Computed values

Compound  Space group  Functional  Result  observed
Cs₃Dy₃PaS₈  #166  r2SCAN+rVV10 shifted to the HSE06 gap  refractive index at long wavelengths 2.09; electronic permittivity 4.38; refractive index at 589 nm 2.21; birefringence at long wavelengths 0.097; birefringence at 589 nm 0.203; onset of direct absorption at 1 per μm 2.08 eV  -
C₁₈H₂₆N₂O₁₀P₂  #2  r2SCAN+rVV10 shifted to the HSE06 gap  refractive index at long wavelengths 1.65; electronic permittivity 2.74; refractive index at 589 nm 1.68; birefringence at long wavelengths 0.214; birefringence at 589 nm 0.233; Abbe number 40  -
C₁₂H₁₆INO₂S  #4  r2SCAN+rVV10 shifted to the HSE06 gap  refractive index at long wavelengths 1.74; electronic permittivity 3.04; refractive index at 589 nm 1.78; birefringence at long wavelengths 0.124; birefringence at 589 nm 0.141; Abbe number 30  -
C₆H₁₀Cl₂N₂  #2  r2SCAN+rVV10 shifted to the HSE06 gap  refractive index at long wavelengths 1.75; electronic permittivity 3.05; refractive index at 589 nm 1.79; birefringence at long wavelengths 0.226; birefringence at 589 nm 0.249; Abbe number 27  -
Cs3LuAs2  Ibam  r2SCAN+rVV10 shifted to the HSE06 gap  refractive index at long wavelengths 2.41; electronic permittivity 5.79; refractive index at 589 nm 2.85; birefringence at long wavelengths 0.075; birefringence at 589 nm 0.176; onset of direct absorption at 1 per μm 1.82 eV  -
RhAsO₄  #109  r2SCAN shifted to the HSE06 gap  refractive index at long wavelengths 2.49; electronic permittivity 6.22; refractive index at 589 nm 2.69; birefringence at long wavelengths 0.260; birefringence at 589 nm 0.252; onset of direct absorption at 1 per μm 2.54 eV  -
Pb₃(AsO₄)Br₃  #160  r2SCAN shifted to the HSE06 gap with spin–orbit coupling  refractive index at long wavelengths 2.05; electronic permittivity 4.20; refractive index at 589 nm 2.14; birefringence at long wavelengths 0.114; birefringence at 589 nm 0.142; Abbe number 16  -
Ca2FeMoO6  C2/m  r2SCAN+U shifted to the HSE06 gap  refractive index at long wavelengths 2.61; electronic permittivity 6.79; refractive index at 589 nm 1.98; birefringence at long wavelengths 0.381; birefringence at 589 nm 1.028; onset of direct absorption at 1 per μm 1.18 eV  -
CaFe₃Si₄O₁₂  #5  r2SCAN+U shifted to the HSE06 gap  refractive index at long wavelengths 1.75; electronic permittivity 3.06; refractive index at 589 nm 1.77; birefringence at long wavelengths 0.032; birefringence at 589 nm 0.035; Abbe number 44  -
Na₃EuBr₆  #146  r2SCAN+rVV10 shifted to the HSE06 gap  refractive index at long wavelengths 1.90; electronic permittivity 3.61; refractive index at 589 nm 1.58; birefringence at long wavelengths 0.041; birefringence at 589 nm 0.468; onset of direct absorption at 1 per μm 1.56 eV  -
ordered K₁.₅Na₀.₅RuO₄  #15  r2SCAN shifted to the HSE06 gap  refractive index at long wavelengths 1.91; electronic permittivity 3.65; refractive index at 589 nm 2.00; birefringence at long wavelengths 0.043; birefringence at 589 nm 0.043; onset of direct absorption at 1 per μm 2.68 eV  -
K₂AgF₃  #71  r2SCAN shifted to the HSE06 gap  refractive index at long wavelengths 1.52; electronic permittivity 2.30; refractive index at 589 nm 1.53; birefringence at long wavelengths 0.015; birefringence at 589 nm 0.018; Abbe number 59  -
langasite-type La₃Ga₅HfO₁₄  -  r2SCAN shifted to the HSE06 gap  refractive index at long wavelengths 1.90; electronic permittivity 3.60; refractive index at 589 nm 1.93; birefringence at long wavelengths 0.023; birefringence at 589 nm 0.024; Abbe number 45  -
ordered Rb₁.₅K₀.₅AuSb  #6  r2SCAN+rVV10 shifted to the HSE06 gap  refractive index at long wavelengths 2.68; electronic permittivity 7.20; refractive index at 589 nm 3.43; birefringence at long wavelengths 0.560; birefringence at 589 nm 1.056; onset of direct absorption at 1 per μm 1.99 eV  -
LiAgS  Cmme  r2SCAN shifted to the HSE06 gap  refractive index at long wavelengths 2.29; electronic permittivity 5.26; refractive index at 589 nm 2.42; birefringence at long wavelengths 0.119; birefringence at 589 nm 0.134; Abbe number 13  -
AgNiAuF₆  #163  r2SCAN+U shifted to the HSE06 gap  refractive index at long wavelengths 2.24; electronic permittivity 5.02; refractive index at 589 nm 0.59; birefringence at long wavelengths 0.015; birefringence at 589 nm 0.702; onset of direct absorption at 1 per μm 1.61 eV  -
RbTl2PbBr5  Immm  r2SCAN+rVV10 shifted to the HSE06 gap  refractive index at long wavelengths 2.05; electronic permittivity 4.21; refractive index at 589 nm 2.18; birefringence at long wavelengths 0.104; birefringence at 589 nm 0.121; Abbe number 10  -
Rb₃Y₃NpO₈  #166  r2SCAN shifted to the HSE06 gap  refractive index at long wavelengths 1.78; electronic permittivity 3.16; refractive index at 589 nm 1.80; birefringence at long wavelengths 0.092; birefringence at 589 nm 0.099; Abbe number 39  -
cesium tetraiodogallate  #82  r2SCAN+rVV10 shifted to the HSE06 gap  refractive index at long wavelengths 1.99; electronic permittivity 3.94; refractive index at 589 nm 2.06; birefringence at long wavelengths 0.022; birefringence at 589 nm 0.024; Abbe number 18  -
C₅H₇ClN₂O₃S  #14  r2SCAN+rVV10 shifted to the HSE06 gap  refractive index at long wavelengths 1.70; electronic permittivity 2.90; refractive index at 589 nm 1.73; birefringence at long wavelengths 0.218; birefringence at 589 nm 0.243; Abbe number 31  -
cadmium disulfate  #14  r2SCAN shifted to the HSE06 gap  refractive index at long wavelengths 1.60; electronic permittivity 2.57; refractive index at 589 nm 1.61; birefringence at long wavelengths 0.008; birefringence at 589 nm 0.008; Abbe number 72  -
barentsite (Na₇Al(CO₃)₂(HCO₃)₂F₄)  -  r2SCAN shifted to the HSE06 gap  refractive index at long wavelengths 1.48; electronic permittivity 2.20; refractive index at 589 nm 1.49; birefringence at long wavelengths 0.158; birefringence at 589 nm 0.165; Abbe number 74  refractive index 1.479 (barentsite, at 589 nm, middle principal value)
TlFe(SO4)2  R-3  r2SCAN+U shifted to the HSE06 gap  refractive index at long wavelengths 1.81; electronic permittivity 3.29; refractive index at 589 nm 1.87; birefringence at long wavelengths 0.002; birefringence at 589 nm 0.004; Abbe number 16  -
C₁₈H₁₈O₂  #2  r2SCAN+rVV10 shifted to the HSE06 gap  refractive index at long wavelengths 1.75; electronic permittivity 3.07; refractive index at 589 nm 1.79; birefringence at long wavelengths 0.367; birefringence at 589 nm 0.412; Abbe number 26  -
Hg2SnF8  C2/m  r2SCAN shifted to the HSE06 gap  refractive index at long wavelengths 1.63; electronic permittivity 2.65; refractive index at 589 nm 1.65; birefringence at long wavelengths 0.063; birefringence at 589 nm 0.069; Abbe number 37  -
Hg3GeO2F6  P-3m1  r2SCAN+rVV10 shifted to the HSE06 gap  refractive index at long wavelengths 1.72; electronic permittivity 2.97; refractive index at 589 nm 1.76; birefringence at long wavelengths 0.160; birefringence at 589 nm 0.178; Abbe number 31  -
TlCdScF₆  #74  r2SCAN shifted to the HSE06 gap  refractive index at long wavelengths 1.55; electronic permittivity 2.40; refractive index at 589 nm 1.57; birefringence at long wavelengths 0.019; birefringence at 589 nm 0.020; Abbe number 46  -
CuMnBr3  P21/m  r2SCAN+U+rVV10 shifted to the HSE06 gap  refractive index at long wavelengths 2.01; electronic permittivity 4.04; refractive index at 589 nm 2.07; birefringence at long wavelengths 0.036; birefringence at 589 nm 0.043; Abbe number 24  -
Hg₉(AsO₄)₄  #161  r2SCAN shifted to the HSE06 gap  refractive index at long wavelengths 2.24; electronic permittivity 5.03; refractive index at 589 nm 2.38; birefringence at long wavelengths 0.148; birefringence at 589 nm 0.210; Abbe number 11  -
Fr₃CoBr₅  #140  r2SCAN+U+rVV10 shifted to the HSE06 gap  refractive index at long wavelengths 1.74; electronic permittivity 3.02; refractive index at 589 nm 1.77; birefringence at long wavelengths 0.001; birefringence at 589 nm 0.001; Abbe number 35  -
sodium tetraselenide  #122  r2SCAN+rVV10 shifted to the HSE06 gap  refractive index at long wavelengths 2.52; electronic permittivity 6.35; refractive index at 589 nm 3.12; birefringence at long wavelengths 0.338; birefringence at 589 nm 0.687; onset of direct absorption at 1 per μm 2.14 eV  -
SrInBi  #156  r2SCAN+rVV10 shifted to the HSE06 gap  refractive index at long wavelengths 4.64; electronic permittivity 21.5; refractive index at 589 nm 4.48; birefringence at long wavelengths 0.584; birefringence at 589 nm 0.472; onset of direct absorption at 1 per μm 0.66 eV  -